First-principles data

Within r²SCAN+rVV10, ScVWO7 (P1) is found to have a net moment of 0.00 μB per atom. Within r²SCAN+U, monoclinic Ag2Fe2ZrO5 (C2/m) is found to have a net moment of 0.00 μB per atom. Within r²SCAN, orthorhombic Ba5GeN2 (Pbam) is found to have a net moment of 0.00 μB per atom. Within r²SCAN, orthorhombic Pt3O4 (Cmmm) is found to have a net moment of 0.09 μB per atom. hexagonal RbTaS3 (P63mc) was studied in HSEsol, where its net moment equals 0.00 μB per atom. monoclinic LaCu3O6 (P21/c) was studied in r²SCAN, where its net moment equals 0.00 μB per atom. monoclinic In5As11O24 (C2) was studied in r²SCAN+rVV10, where its net moment equals 0.00 μB per atom. cubic AcRuO3 (Pm-3m) was studied in r²SCAN (remark: the magnetic order is undecided), where its net moment equals 0.00 μB per atom.